crystal	symmetry	functional	remark	net magnetic moment [μB/atom]
Cs4SrCl6	R-3c, #167	r2SCAN+rVV10	-	0.00
MgIn2Po4	I-42m, #121	r2SCAN+rVV10	-	0.00
Li2EuGeS4	I-42m	DFT (r2SCAN)	-	0.00
ordered Na2Se0.75S0.25	Pm-3m, #221	DFT (r2SCAN)	-	0.00
PdSn	Fm-3m	DFT (r2SCAN)	-	0.00
CePt2B	P6222	DFT (r2SCAN)	-	0.25
Mg2GaO2(BO3)	P2/m	DFT (r2SCAN)	-	0.00
Sr2CoMoO6	P21/c, #14	r2SCAN+U	-	0.00
Eu2CuGaSn2	P3m1, #156	r2SCAN+rVV10	the magnetic order is undecided	2.34
Cs4CuO3	Cmcm, #63	DFT (r2SCAN)	the magnetic order is undecided	0.09
VMn2As	Fm-3m, #225	DFT (PBE)	-	0.00
La5TiBi3	P63/mcm, #193	r2SCAN+rVV10	-	0.00
Na5V4O8	P-3m1, #164	DFT (r2SCAN)	-	0.01
D019 Ti3Ga	-	DFT (PBE)	-	0.00
CrMoCl4F2	P4/m, #83	PBE+U	-	0.00
KV8O20	Pmm2, #25	r2SCAN+U	the magnetic order is undecided	0.03
BiTeCl (bismuth tellurochloride)	P63mc, #186	r2SCAN+D4	-	0.00
EuRh2Be2	I4/mmm, #139	DFT (PBE)	-	1.35
Hf4RuPt6Ga6	Im-3m	DFT (r2SCAN)	-	0.00
Sr2PtH6	I4/mmm, #139	DFT (r2SCAN)	-	0.00
Mg3Br4Cl2	C2/c, #15	r2SCAN+rVV10	-	0.00
CsCr5Se8	C2/m, #12	DFT (PBE)	-	0.00
SmPtSn	P-62m, #189	DFT (PBE)	4f moments left out	0.00
AgV3Se6	P-31m, #162	r2SCAN+rVV10	-	0.41